Task: estimate the transition-state theory on optB88-vdW//r2SCAN+rVV10 result for the reaction O-H* + Ru(cymene)(chd) → O-Ru(chd)(cymene·H)* (Ru(cymene)(chd) = (1,3-cyclohexadiene)(p-cymene)ruthenium) on amorphous Ta2O5 surface with an OH density of 4.7 nm⁻² (supercell area 1.27 nm², p_gas = 10 Pa) (remark: r2SCAN+rVV10 missed its lab check on sticking probabilities; a lower path may exist; one patch of a glass that a learned potential made; the slab has a lower form; with estimated vibrations).
Answer: log k (base 10, k in s⁻¹) for the surface reaction from the adsorbed state at 250 °C -1.1

Q: What does optB88-vdW//r2SCAN+rVV10 give for the reaction Ru(EtCp)2 → Ru(EtCp)* + EtCp* (Ru(EtCp)2 = bis(ethylcyclopentadienyl)ruthenium) at a full inhibitor layer of butanoic acid (bound by nPrCOOH → C4H7O2* + ½ H2; 6.1 per nm²), less one molecule per cell, on bare (111) face of copper (supercell area of 1.48 nm²) (remark: not checked against measurements; a surface atom is drawn up, over an unknown barrier; from a constrained structure, not a true saddle; the inhibitors move aside, over an unknown barrier)?
A: The TS energy relative to separated reactants is 3.56 eV and the ETS − EIS, with the adsorbed state as initial state (IS) is 4.31 eV.